First-principles data

| compound | space group | case | theory | vacuum work function [eV] |
|---|---|---|---|---|
| orthorhombic ErRh3Be2 | #74 | (211) slab | DFT (PBEsol) | 4.47 |
| monoclinic Fe8Ga | #12 | (40-1) slab | r2SCAN meta-GGA | 4.23 |